Computed values

Crystal	Space group	System	Method	Surface formation energy [J m⁻²]
In2Bi	P63/mmc	(11-20) surface	r2SCAN+rVV10	0.4
tetragonal Sr2MnRuO6(100)	I4/m, no. 87	-	r²SCAN	1.3